Calculated properties

[r2SCAN] a-N₄₂W₄₁Si₁₇ (remark: a learned potential made the glass; this method failed its lab check): total thermal conductivity (T = 100 K) = 0.770 W/(m·K), total thermal conductivity (T = 150 K) = 1.05 W/(m·K), total thermal conductivity (T = 200 K) = 1.32 W/(m·K), total thermal conductivity (T = 250 K) = 1.59 W/(m·K), total thermal conductivity (T = 400 K) = 2.41 W/(m·K), total thermal conductivity (T = 500 K) = 2.99 W/(m·K)
[r2SCAN+rVV10] amorphous Ga30As21Se49 (remark: a learned potential made the glass; this method failed its lab check; its conductivities tend to be low): 100 K thermal conductivity by the Allen-Feldman (AF) method = 0.180 W/(m·K), 150 K thermal conductivity by the Allen-Feldman (AF) method = 0.198 W/(m·K), 200 K thermal conductivity by the Allen-Feldman (AF) method = 0.205 W/(m·K), 250 K thermal conductivity by the Allen-Feldman (AF) method = 0.209 W/(m·K), 400 K thermal conductivity by the Allen-Feldman (AF) method = 0.214 W/(m·K), 500 K thermal conductivity by the Allen-Feldman (AF) method = 0.215 W/(m·K)